Calculated properties

Ba4Rh2AuZn [P-6m2, hexagonal] | r2SCAN meta-GGA | average volume per atom: 38.3 Å3/atom
theta-TaN [P-6m2, hexagonal], [1-100], [11-20] shear strain component = +4.5% | r2SCAN+SOC | calculated electronic band gap: 0.00 eV; vs expt.: unstrained TaN (ε, hexagonal, P-62m): band gap 0 eV (a metal, no gap)